DFT results

With PET-OMat-S (machine-learned potential), we obtain for a neutral Cl-on-S antisite in Gd2SCl4 [C2/c] (28-atom cell, from the pure elements) a formation energy of -0.65 eV. With DFT (r2SCAN), we obtain for the neutral Al(Co) defect in CoAl2 [P4/mmm, tetragonal] (24-atom supercell, Al-rich conditions) a formation energy of 1.30 eV.